According to GGA-PBE, 4H-carborundum in #186 has a mean electron mass of 0.35 electron masses. When it is measured, the electron mass is 0.36 m_e (4H, conductivity).
According to mBJ, sinoite (disilicon dinitride oxide) (-1.2% biaxial strain in the (010) plane) has a mean electron mass of 0.48 electron masses.
According to GGA-PBEsol, cubic strontium tin oxide has a mean electron mass of 0.20 electron masses.
At the r²SCAN level, tin monocarbide (SnC) in #186 (+1% biaxial strain in the (0001) plane) shows a mean electron mass of 0.09 electron masses.
According to GGA-PBE, In2GaAlP4 in #160 (+2.4% uniaxial strain along [11-20]) has a mean electron mass of 0.09 electron masses.
At the LDA level, PbMgSSe in #160 shows a mean electron mass of 0.37 electron masses.
According to PBEsol+D3, In4SeS3 in #1 has a mean electron mass of 0.28 electron masses.
According to SCAN, Ge2ZrTiO6 in #225 has a mean electron mass of 0.29 electron masses.
According to LDA, hafnium zirconate (HfZrO4) in #11 (+1% uniaxial strain along [100]) has a mean electron mass of 0.83 electron masses.
At the GGA-PBEsol level, ZrHfSiO6 in P2 (at 1 GPa) shows a mean electron mass of 0.60 electron masses.
According to GGA-PBEsol, LuF3 in P-3c1 (+1.2% uniaxial strain along [0001]) (remark: doubtful) has a mean electron mass of 0.70 electron masses.
According to SCAN, Cs2AgYCl6 in #123 has a mean electron mass of 0.71 electron masses.
According to GGA-PBE, matlockite-type SrFBr in #129 (-1% uniaxial strain along [110]) has a mean electron mass of 0.33 electron masses.
At the r²SCAN level, InAl2As2Sb in #44 shows a mean electron mass of 0.09 electron masses.
According to GGA-PBE, CdInGaSe4 in #82 has a mean electron mass of 0.12 electron masses.
At the GGA-PBE level, a sheet of Hf2PtS5Se shows a mean electron mass of 1.33 electron masses.
At the GGA-PBEsol level, Mg4Zn3O7 in R-3m shows a mean electron mass of 0.33 electron masses.
According to r²SCAN, Sn2SiGeO8 in Immm has a mean electron mass of 0.23 electron masses.
At the vdW-DF-C09 level, Ta3NbN4O4 in #8 (+2% biaxial strain in the (001) plane) shows a mean electron mass of 1.18 electron masses.
According to GGA-PBE, a 2D slab of gallium monoselenide (GaSe) has a mean electron mass of 0.15 electron masses.
According to rVV10, α-stannous sulfide has a mean electron mass of 0.22 electron masses. In the lab, it shows an electron mass of 0.45 m_e (orthorhombic, density-of-states).
According to TPSS, dirubidium trisulfide (Rb2S3) in #36 has a mean electron mass of 0.64 electron masses.
At the LDA level, Ba2ZrTiO6 in #123 (+3% uniaxial strain along [001]) (remark: doubtful) shows a mean electron mass of 0.66 electron masses.
At the GGA-PBE level, gallium monophosphide (GaP) in #166 (-2.4% biaxial strain in the (10-10) plane, other dimensions held) (remark: doubtful) shows a mean electron mass of 0.27 electron masses. Measurements on GaP (F-43m) find an electron mass of 0.254 m_e (n-type, cyclotron mass, B along [100], pulsed-field cyclotron resonance).
According to LDA, SiGe3O8 in Immm (-3% biaxial strain in the (001) plane, other dimensions held) has a mean electron mass of 0.36 electron masses.
At the revTPSS level, InAlN2 in #115 (on the lattice of GaAlN2) shows a mean electron mass of 0.21 electron masses.
At the GGA-PBE level, KCuBrI in #160 (at 1.5 GPa) shows a mean electron mass of 0.24 electron masses.
At the vdW-DF2 level, dimercury sulfate (Hg2SO4) in #13 shows a mean electron mass of 0.31 electron masses.
According to GGA-PBE, Y3AlO6 in #8 (-1.2% biaxial strain in the (001) plane) has a mean electron mass of 0.46 electron masses.
At the LDA level, LaY2ScO6 in #146 shows a mean electron mass of 0.79 electron masses.
At the LAK level, CdHgBe2Se4 in #156 shows a mean electron mass of 0.15 electron masses.
At the vdW-DF2 level, Li3AgAuCl5 in Imm2 shows a mean electron mass of 0.57 electron masses.